DFT results

Gallium-site carbon (site 1 of 3) in Ga₇Te₁₀ (R32, rhombohedral) (1 in 14) was studied in PBEsol (remark: doubtful), where its net spin moment of the cell equals 0.238 μB and its largest spin moment on one atom equals 0.034 μB.

A neutral In vacancy (site 2 of 4) in In2AlN3 (Cm) (36-atom cell) was studied in LDA, where its net spin moment of the cell equals 2.97 μB and its largest spin moment on one atom equals 0.727 μB.

Within PBEsol, yttrium-site strontium in KYIn₂Cl₆ (R3, rhombohedral) (1 in 4) is found to have a net spin moment of the cell of 1 μB and a largest spin moment on one atom of 0.317 μB.

Within HLE16, germanium-site iron (site 1 of 2) in GeS₂ (germanium disulfide) (Fdd2, orthorhombic) (1 in 12) is found to have a net spin moment of the cell of 3.984 μB and a largest spin moment on one atom of 3.564 μB.

Silicon-site indium (site 1 of 2) in MgBeSi₂P₄ (I4̄, tetragonal) (1 in 10) was studied in HLE16, where its net spin moment of the cell equals 0.994 μB and its largest spin moment on one atom equals 0.086 μB.

Within PBEsol, a neutral Bi interstitial in CsMnBiCl6 (P312) (27-atom cell) is found to have a net spin moment of the cell of 14 μB and a largest spin moment on one atom of 4.410 μB.

Arsenic-site tin in K₂CaMgAs₂ (P4̄m2, tetragonal) (1 in 8) was studied in MS0, where its net spin moment of the cell equals 1 μB and its largest spin moment on one atom equals 0.321 μB.

Within r2SCAN, copper-site nickel in CuBC₄N₄ (copper(I) tetracyanoborate) (P4̄3m, cubic) (1 in 4) is found to have a net spin moment of the cell of 0.998 μB and a largest spin moment on one atom of 1.012 μB.

Within LDA+U, phosphorus-site germanium in beta′-lithium nickel phosphate (1 in 6) (remark: doubtful: the moment doesn't fit the electron count, so bands are partly filled on this k-mesh) is found to have a net spin moment of the cell of 12.5 μB and a largest spin moment on one atom of 1.755 μB.

Oxygen-site phosphorus (site 2 of 3) in thortveitite-type scandium pyrogermanate (1 in 21) was studied in PBEsol, where its net spin moment of the cell equals 1 μB and its largest spin moment on one atom equals 0.358 μB.

Within HSE06, Zr substituting for Gd (site 1 of 2) in Gd2O3 (Ia-3) (1 in 16) (remark: doubtful) is found to have a net spin moment of the cell of 104.5 μB and a largest spin moment on one atom of 6.845 μB.

Within r2SCAN, silicon-site bismuth in Cu₂CdSiSe₂Te₂ (C2, monoclinic) (1 in 5) (remark: doubtful: the moment doesn't fit the electron count, so bands are partly filled on this k-mesh) is found to have a net spin moment of the cell of 0.832 μB and a largest spin moment on one atom of 0.100 μB.

Magnesium-site rhodium in NiAs-type magnesium telluride (1 in 18) was studied in SCAN+rVV10, where its net spin moment of the cell equals 1 μB and its largest spin moment on one atom equals 0.769 μB.

A neutral vacant bromine site (site 2 of 2) in Cu₂HgBr₃I (Cm, monoclinic) (35-atom cell) was studied in r²SCAN+D4, where its net spin moment of the cell equals 1 μB and its largest spin moment on one atom equals 0.122 μB.

Within MGGAC, silver-site molybdenum in AgBC₄N₄ (silver tetracyanoborate) (P4̄3m, cubic) (1 in 4) is found to have a net spin moment of the cell of 0.985 μB and a largest spin moment on one atom of 0.316 μB.

Within r2SCAN, Cu substituting for Ni in Ni3In (P63/mmc) (1 in 18) (remark: doubtful) is found to have a net spin moment of the cell of 3.612 μB.